DFT results

| Formula | Symmetry | Case | Method | Remark | Result |
|---|---|---|---|---|---|
| O1 Se4 Sn1 Sr3 | Pca2₁ | - | r2SCAN | - | density 4.81 g/cm³; energy above competing phases 59 meV/atom; cohesive energy 4.31 eV/atom |
| Be1 Fe1 Si1 | I4mm | - | HSE06 | - | bulk modulus in HSE06 225 GPa; shear modulus in HSE06 200 GPa; Young's modulus in HSE06 463 GPa |
| CaFeRuO4 | Pmc21 | - | r²SCAN+U | - | density 5.74 g/cm³; energy above competing phases 56 meV/atom; states at Fermi level 0.08 per eV per atom |
| As2 S1 Se2(4 0 -1) | C2/m | - | r²SCAN+rVV10 | - | surface energy 0.27 J/m² |
| Ni2InAlO5 | C2/m | - | r²SCAN+U | - | formation energy -1.96 eV per atom |
| B1 N5 Sc4 | Pca2₁ | - | r2SCAN | - | theoretical least direct gap 0.33 eV |
| Cu2 F8 Na1 Sc1 | I422 | - | the RPA on the spins' coupling (on r²SCAN+U's orbitals) | too small to rank the orders | lead of parallel spins by the RPA 1 meV per magnetic atom |
| ordered MnSb₀.₅As₀.₅ | P-6m2 | - | r2SCAN | - | bulk modulus 57 GPa |
| CuNiO2 | Cmcm | (010) surface | r²SCAN+U | - | surface energy 0.94 J/m² |
| Ni1 W3 | Cmmm | - | r2SCAN | - | formation energy 0.10 eV per atom |
| Cu3 Li7 Na4 Sn1 Te9(9 1 0) | C222₁ | - | r2SCAN | - | surface energy 0.34 J/m² |
| Cr1 O2 | Pmmn | - | HSE06 | - | theoretical band gap 1.01 eV |
| MoCu6 | P-1 | - | r2SCAN | - | volume 12.1 Å³ per atom |
| In1 Mg3 N3 | R3m | - | AFQMC on cohesion (with the RPA's size correction) | - | cohesive energy by AFQMC 3.77 eV per atom; share of the cohesive energy that comes from correlation 48 % |
| Ta4PtC3 | P63/mmc | - | PBEsol | - | bulk modulus 305 GPa |
| In2 O7 Ti2 | C2/m | - | r2SCAN | - | net magnetic moment 0.00 μB per atom |
| LuMgTiH7 | C2221 | - | r²SCAN+rVV10 | - | formation energy -0.34 eV per atom |
| As1 Cd1 Sn1 | P6₃mc | - | r²SCAN+rVV10 | - | formation energy -0.09 eV per atom |
| Fr4SrCdPo4 | I222 | compare: mixture | LDA against the same mixture relaxed again | - | energy in LDA above the mixture of its competing phases 49 meV per atom |
| B1 Co1(2 1 0) | Pnma | no spin | r2SCAN | - | work function 5.33 eV |
| I6 Sr2 Zn1 | Pc | - | r2SCAN | - | volume 44.9 Å³ per atom |
| Cd1 Fe2 Te4 | I-42m | - | r2SCAN | - | largest atomic moment 3.44 μB; magnetisation 0.00 T; lead of parallel spins over the best other order -390 meV per magnetic atom |
| B1 Co3(1 1 2) | Cmcm | - | r2SCAN | - | work function 4.91 eV |
| Au3 Rh1 Sb2 | P2/m | - | r²SCAN+rVV10 | - | volume 19.8 Å³ per atom |
| Fe4 Nb1 W1(10-10) | P6₃mc | - | r2SCAN | - | work function 4.35 eV |
| bobierrite (Mg₃(PO₄)₂·8H₂O) | - | - | G₀W₀@r²SCAN | - | theoretical excess of the least direct gap over the band gap by G0W0, before the exciton 0.00 eV |
| Al4 Co8 Fe3 Zr1 | I4/mmm | double counting: fixed, kelvin: 600 | r²SCAN+DMFT at 600 K with a fixed double counting | - | magnetic ions' share of the states at the poorer edge of the gap by DMFT, taken as 0 if there is no gap or a wide band sets it 0.00 % |
| Li1 Mn2 O3 | P-1 | double counting: following, bands: pbesol, kelvin: 600 | PBEsol+DMFT at 600 K | - | magnetic ions' share of the states at the poorer edge of the gap by DMFT, taken as 0 if there is no gap or a wide band sets it 60 % |
| Co4 In2 Pd2 Sc3 Sn1(1 2 1) | Immm | - | r2SCAN | - | surface energy 1.71 J/m² |
| CrSnSeO4 | P1 | - | r²SCAN+U+rVV10 | - | volume 13.4 Å³ per atom |
| N1 O2(1 0 2) | Pnma | - | r²SCAN+rVV10 | perhaps lowered by a distortion | surface energy 0.17 J/m² |
| Ni2Cu | P-3m1 | (01-11) surface | r2SCAN | - | work function 4.86 eV |